We ran PBEsol on LaIr$_3$GeSi in P6$_3$/mmc and found that its density of states within about 0.4 eV of the Fermi level is 0.291 states/eV per atom and its energy relative to the P6/mmm order is 15.31 meV/atom. We ran PBE on ZnSiO$_3$ in R32 (+3.6% strain applied along the [0001] axis) and found that its mean transverse strain is -0.626 %. We ran PW91 on Li$_2$GaPTe in P4/mmm and found that its calculated band gap is 0.00 eV. We ran PBEsol+SOC on delta-VN and found that its density of states within about 0.2 eV of the Fermi level is 0.864 states/eV per atom. We ran MACE-MPA-0 (machine-learned potential) on Mg6S4TeSe in R3 and found that its bulk modulus is 46 GPa. When ordered ZnSe$_{0.5}$S$_{0.5}$ in P$\bar{4}$m2 (+2% equibiaxial strain in (001), other strain components zero) is calculated with GW (G₀W₀@PBE), the calculated smallest direct gap is 2.480 eV. We ran MACE-MPA-0 (machine-learned potential) on ordered W$_{0.5}$Mo$_{0.5}$O$_3$ in P4cc (under biaxial strain of -0.8% in the (001) plane) and found that its volume is 14.3 Å³ per atom. We ran PBE on YPbPS in P4/mmm (under biaxial strain of -1.5% in the (001) plane) and found that its calculated band gap is 0.00 eV. When ScPb2BiO6 in Fm-3m is calculated with PBE (remark: doubtful), the hole mass (harmonic mean over directions) is 1.712 m_e. We ran MACE-MPA-0 (machine-learned potential) on HfZrTi$_2$Nb$_2$N$_6$ in P3m1 (under biaxial strain of -1.2% in the (0001) plane) and found that its energy relative to the unstrained cell is 3.640 meV/atom and its mean in-plane stress, positive in tension is -4.531 GPa. When intermetallic RhNiCu in P3m1 is calculated with PBE, the density is 9.885 g/cm³, the mean distance to the nearest neighbour is 2.546 Å, the lattice constant a is 2.632 Å, the lattice constant c is 6.302 Å and the mean distance from the Rh site to its 12 nearest neighbours is 2.628 Å. When ScPb2NbO6 in Amm2 is calculated with PBEsol (remark: doubtful), the mean electron mass is 1.02 electron masses.